With r2SCAN, we obtain for Ta5NbN6 (space group Cm) (at 20 GPa) a lattice parameter a of 10.23 angstrom, a b of 5.729 angstrom, a unit-cell edge length c of 5.114 angstrom, a density ρ of 13.85 g/cm3, a mean nearest-neighbour distance of 2.051 angstrom and a shortest Nb–neighbor distance in the first coordination shell of 2.134 angstrom.

Calculations on NdPd2Si2 (space group I4/mmm) (+2.4% biaxial strain in the (001) plane, other dimensions held) with PBEsol (remark: doubtful: the run may have ended in a false, metastable or unconverged electronic or spin state) yield a DOS near E_F (about ±0.2 eV) of 3.459 states/eV per atom, a spin polarization near the Fermi level of 81.80 %, a maximum spin magnetic moment on a single atom of 3.040 Bohr magnetons and a strain energy of 62.02 meV atom⁻¹.

Calculations on ordered In0.5Ga0.5P (space group P3m1) (+1.6% biaxial strain in the (0001) plane) with PET-OMat-S (machine-learned potential) yield a strain energy of 5.461 meV atom⁻¹ and an average in-plane stress (tensile positive) of 2.228 GPa.

Calculations on Sb (space group Pm-3m) with r2SCAN+D3(BJ) (remark: doubtful) yield a DOS near E_F (about ±0.2 eV) of 0.444 states/eV per atom and an average v_F of 16.75 10⁵ m/s.

Calculations on CaFe2HfO6 (space group R32) (at 6 GPa) with r2SCAN yield a magnetic moment of 0.60 μB/atom.

Calculations on SnReSe4 (space group P2/m) with r2SCAN+rVV10 (remark: doubtful: the run may have ended in a false, metastable or unconverged electronic or spin state) yield a magnetic moment of 0.23 μB/atom.

With PBEsol, we obtain for Ba2RuTaO6 (space group P4/mmm) a magnetic moment of 0.09 μB/atom.

With r2SCAN, we obtain for IrRhCo2 (space group R-3m) a DOS near E_F (about ±0.2 eV) of 1.086 states/eV per atom, an average v_F of 3.885 10⁵ m/s, a spin polarization near the Fermi level of -50.60 % and a maximum spin magnetic moment on a single atom of 2.087 Bohr magnetons.

Calculations on MnFe2Ni9 (space group P-3m1) (+1.5% uniaxial strain along [1-100]) with revTPSS yield an average volume per atom of 10.8 Å^3/atom.

With SevenNet-l3i5+D3(BJ) (machine-learned potential), we obtain for Ba2SrTi3O9 (space group Pmm2) (-3.6% uniaxial strain along [001]) (remark: doubtful) an average volume per atom of 12.5 Å^3/atom.

With PBEsol0, we obtain for Ba2SnTiO6 (space group P4/mmm) a computed band-gap energy of 3.95 eV.

With LDA, we obtain for CrP (space group P63/mmc) a computed band-gap energy of 0.00 eV.